Simulation summary

With PET-OMAD-S (machine-learned potential), we obtain for Pb on the Sn site (PbSn) (site 1 of 2) in ordered Sn₀.₂₅Si₀.₂₅Ge₀.₅ (space group Pmc2₁) (1/8 substitution) a substitutional energy of 0.57 eV.
Calculations on a film, in (001) orientation, of TlCO₂H (≈9 Å thick, O → Se substitution at the outermost O sites) with HISS yield a calculated minimum direct band gap of 3.258 eV.
With PET-OMat-S (machine-learned potential), we obtain for Ni2CuAl4 (space group Amm2) an E_f of -0.42 eV per atom.
With DFT-PBEsol, we obtain for Zn on the Fe site (Zn_{Fe}) in V₃Fe (space group Pm3̄n) (1/8 substitution) a substitutional energy of 0.70 eV.
Calculations on a 2D sheet of ZnBi₂F₁₂ (space group P1̄) (1L) with HISS+SOC yield an electron affinity (EA) of 7.53 eV.
Calculations on Sn on the Ta site (SnTa) (site 1 of 2) in HfTa₂MoC₄ (space group I4̄m2) (10% Sn substitution) with r2SCAN+rVV10+SOC yield a N(E) within ~0.4 eV of EF of 0.319 states/eV per atom.
Calculations on a film, in (0001) orientation, of Fe₂Co₃ (film thickness ~10 Å, {111}-oriented with respect to the parent cubic axes, Ru in place of the outermost Fe) with PBEsol+SOC yield a N(E) within ~0.2 eV of EF of 1.389 states/eV per atom, a maximum site-projected spin moment of 1.508 Bohr magnetons and a maximum absolute m_orb over all atomic sites of 0.072 Bohr magnetons.
Calculations on KSnFBr2 (space group P21/m) with r2SCAN+D3(BJ) yield an electron band mass of 0.58 m_e.
Calculations on Hg2ZnSTe2 (space group I-4m2) with hybrid DFT (HSE06) yield a calculated energy band gap of 0.54 eV.
Calculations on a RuCo₆(101̄1) slab (space group R3̄) (12.4 Å thick layer) with r2SCAN+rVV10 yield a magnetic moment per atom of 1.82 μB/atom.
With DFT (r2SCAN), we obtain for As on the O site (AsO) in delafossite YCuO₂ (space group R3̄m) (1/14 substitution) an a-axis lattice constant of 3.551 Å, a cell parameter along the c axis of 17.39 Å, an avg. dopant–NN distance of 2.084 Å and a relative variation of the volume per atom of 3.334 %.
With PET-OMat-S (machine-learned potential), we obtain for a neutral Ga vacancy defect (VGa) (site 4 of 4) in ScGa₄Al₃N₈ (space group Cm) (vs. pure elements, 32 atoms/cell) a defect formation energy of 7.14 eV.
Calculations on Zn₂SiO₄ (space group I4̄2m) with HSE12 yield a calculated energy band gap of 5.08 eV. As measured, Zn2SiO4 (willemite, R-3) has a band gap of 5.4 eV.
With DFT-PBEsol, we obtain for In₃Ga₂As₃PSb (space group Cm) an E_f of -0.15 eV per atom.
Calculations on a neutral Hf vacancy defect (VHf) in HfPtSe₂Te₂ (space group P3̄m1) (vs. pure elements, 24 atoms/cell) with r2SCAN+rVV10 yield a defect formation energy of 4.62 eV.
Calculations on Sb on the Hg site (SbHg) in Mg₂HgS₃ (space group Fdd2) (1/4 substitution) with DFT (LDA) yield a net spin magnetization integrated over the cell of 1 Bohr magnetons and a maximum site-projected spin moment of 0.259 Bohr magnetons.
Calculations on I substituting for S (site 2 of 3) in V5S8 (space group C2/m) (1 in 16) with HSEsol (remark: doubtful: the cell isn't fully relaxed) yield a N(E) within ~0.4 eV of EF of 0.040 states/eV per atom, a spin polarization ratio near the Fermi energy of 91.44 %, a net spin magnetization integrated over the cell of 19 Bohr magnetons and a maximum site-projected spin moment of 1.972 Bohr magnetons.
Calculations on a 2D sheet of GaSe₂ (space group P1̄) (4-layer stack) with TASK yield a valence band maximum below the vacuum level of 4.83 eV.
Calculations on a neutral Cu vacancy (13-fold site) in TaCu3 (space group P4/mmm) (32-atom cell, Cu-rich) with PET-OMAD-S (machine-learned potential) yield a defect formation energy of 1.41 eV.
With DFT (LDA), we obtain for NbNi (space group P4/mmm) (remark: doubtful: it includes the strain energy of another functional's geometry) an E_f of -0.15 eV per atom. In experiments on NbNi (phase not stated), the formation enthalpy is -45.2 kJ/mol.
With r2SCAN+rVV10, we obtain for MnZnF4 (space group Pnc2) (remark: not the ground state) a calculated largest energy gap near the Fermi level of 1.860 eV and a calculated HOMO-LUMO energy gap ΔEHL of 1.860 eV.
Calculations on a neutral In vacancy defect (VIn) (site 3 of 7) in In₇PAs₄Sb₂ (space group R3m) (vs. pure elements, 42 atoms/cell) with DFT (LDA) (remark: doubtful: it includes the strain energy of another functional's geometry) yield a defect formation energy of 1.99 eV.
With GW (G0W0 from PBEsol), we obtain for Mg2CdS2Se (space group Cmc21) a calculated energy band gap of 3.54 eV.
With MACE-MPA-0 (machine-learned potential), we obtain for Co₅Te₆ (space group R3̄) an E_f of -0.14 eV per atom.
Calculations on TlAgMnSnBr₆ (space group R3) with DFT (LDA) (remark: doubtful: it includes the strain energy of another functional's geometry) yield an E_f of -0.78 eV per atom.
With hybrid DFT (HSE06), we obtain for a neutral Pd vacancy (12-fold site) in SrPd3P (space group C2/m) (30-atom cell) a N(E) within ~0.4 eV of EF of 0.332 states/eV per atom.
With rVV10+SOC, we obtain for a Mg₂Tl(101̄0) slab (space group P6̄2m) (14.1 Å thick layer) a surface energy γ of 0.64 J/m².
Calculations on CuAgC₈N₆ (space group Cm) with SevenNet-0+D3(BJ) (machine-learned potential) yield an average volume per atom of 14.2 Å^3/atom.
Calculations on the (10-10) surface of TaMoN2 (space group P-3m1) (12.4 Å film) with mBEEF yield a calculated energy band gap of 0.00 eV.
Calculations on AgBC₄N₄ (space group P4̄3m) with DFT-PBEsol yield a strong optical absorption onset E_onset at 10 μm⁻¹ of 4.181 eV, a reflectivity at 589 nm of 8.017 %, a n at 589 nm of 1.790, a k at 589 nm of 0.000, a n at 193 nm of 2.067 and a k at 193 nm of 0.126.
Calculations on PbCdOCl₂ (space group P2₁/c) with hybrid DFT (HSE06) yield an average volume per atom of 23.6 Å^3/atom.
With DFT (r2SCAN), we obtain for LiIn₅S₄Se₄ (space group P4̄2m) an E_f of -0.82 eV per atom.